DFT results

Task: estimate the r²SCAN+rVV10 result for Si0.5Ti0.25La0.16Sr0.09O1.83 glass (remark: a learned potential made the glass).
Answer: c_v (harmonic, 100 K) 0.228 J/g·K, c_v (harmonic, 150 K) 0.341 J/g·K, c_v (harmonic, 200 K) 0.430 J/g·K, c_v (harmonic, 250 K) 0.502 J/g·K, c_v (harmonic, 300 K) 0.559 J/g·K and c_v (harmonic, 400 K) 0.641 J/g·K

Task: estimate the DFT-r2SCAN result for Ta37Zr63 glass (remark: a learned potential made the glass; some cells are partly ordered).
Answer: c_v (harmonic, 500 K) 0.198 J/g·K and c_v (harmonic, 600 K) 0.199 J/g·K

Task: estimate the r²SCAN+rVV10 result for Te0.5Ge0.25Sb0.25 glass (remark: a learned potential made the glass).
Answer: c_v (harmonic, 500 K) 0.220 J/g·K and c_v (harmonic, 600 K) 0.220 J/g·K

Q: What does r²SCAN+rVV10 give for As15Ge35Sn15Te35 glass (remark: a learned potential made the glass)?
A: The c_v (harmonic, 500 K) is 0.248 J/g·K and the c_v (harmonic, 600 K) is 0.249 J/g·K.